First-principles data

When Ca2Bi2O7 (C2/m) (on the lattice of Ca2V2O7) is calculated with r2SCAN+D3(BJ), the lowest optical phonon frequency at Γ (imaginary shown as negative) is -109.1 cm^-1.
We ran MACE-MPA-0 (machine-learned potential) on Zr5Zn (P-62m) (+2.25% shear strain between [1-100] and [11-20]) and found that its lowest optical phonon frequency at Γ (imaginary shown as negative) is 68.06 cm^-1.